Computed values

| compound | space group | system | functional | remark | result |
|---|---|---|---|---|---|
| MnP-type FeAs | Pnma | +1.2% (010) biaxial strain | MACE-MPA-0 (machine-learned potential) | - | strain energy per atom 1.827 meV/atom; direction-averaged in-plane stress σip (positive for tension) 1.836 GPa |
| Hf3ZrO8 | P-4m2 | +1.6% biaxial strain in the (110) plane | PET-OMat-S (machine-learned potential) | - | strain energy per atom 6.580 meV/atom; direction-averaged in-plane stress σip (positive for tension) 5.531 GPa |
| Al2 F9 Fe1 | P-3m1 | (0001)-plane biaxial strain: +2%, cell clamped out of plane | DFT-PBE | doubtful | strain energy per atom 7.155 meV/atom |
| CdBrI | - | sheet, +0.8% biaxial strain in its plane | PET-OMat-S (machine-learned potential) | - | strain energy per atom 0.657 meV/atom; avg. in-plane σ2D (tension > 0) 0.253 N/m |
| Cd4 S1 Se2 Te1 | P3m1 | -1.5% (0001) biaxial strain | DFT-PBEsol | - | strain energy per atom 3.487 meV/atom; direction-averaged in-plane stress σip (positive for tension) -1.232 GPa |
| Mo3 Si8 W1 | C2/m | -0.8% (001) biaxial strain | SevenNet-l3i5 (machine-learned potential) | - | strain energy per atom 1.713 meV/atom; direction-averaged in-plane stress σip (positive for tension) -2.524 GPa |
| TaRuO4 | P21/c | +3.6% uniaxial strain along [001], other dimensions held | MACE-MPA-0 (machine-learned potential) | - | strain energy per atom 15.98 meV/atom; uniaxial stress σ (positive in tension) 13.15 GPa |
| Ge2 O10 Si3 | C2 | -0.5% (001) biaxial strain | MACE-MPA-0 (machine-learned potential) | - | strain energy per atom 0.279 meV/atom; direction-averaged in-plane stress σip (positive for tension) -0.404 GPa |
| C15 NbCr2 | Fd-3m | +1.2% (001) biaxial strain | PET-OMAD-S (machine-learned potential) | - | strain energy per atom 1.382 meV/atom; direction-averaged in-plane stress σip (positive for tension) 1.434 GPa |
| rhombohedral BaTiO3 | - | (0001)-plane biaxial strain: +3%, cell clamped out of plane | DFT-PBE | - | strain energy per atom 18.21 meV/atom; direction-averaged in-plane stress σip (positive for tension) 6.861 GPa |
| Pb1 Se1 Sn4 Te4 | I4/mmm | +1% (001) biaxial strain | DFT (LDA) | - | strain energy per atom 2.589 meV/atom; direction-averaged in-plane stress σip (positive for tension) 1.350 GPa |
| Al1 Zr1 | P4/mmm | +0.8% strain applied along the [001] axis | EAM (force field) | - | strain energy per atom 0.098 meV/atom; uniaxial stress σ (positive in tension) 0.193 GPa |
| Al1 Ga1 P2 | P3m1 | +2% strain applied along the [1-100] axis | DFT-PBEsol | - | strain energy per atom 3.303 meV/atom; uniaxial stress σ (positive in tension) 2.601 GPa |
| As3 In4 N1 | Pmm2 | +1% (010) biaxial strain | CHGNet 0.3.0 (machine-learned potential) | - | strain energy per atom 0.663 meV/atom; direction-averaged in-plane stress σip (positive for tension) 0.395 GPa |
| Al1 Ga3 In2 P6 | Cm | -3% strain applied along the [010] axis | DFT-PBEsol | - | strain energy per atom 7.465 meV/atom; uniaxial stress σ (positive in tension) -3.677 GPa |
| W7Mo | P-4m2 | -1.6% uniaxial strain along [001] | GFN1-xTB (tight binding) | - | strain energy per atom 8.119 meV/atom; uniaxial stress σ (positive in tension) -9.432 GPa |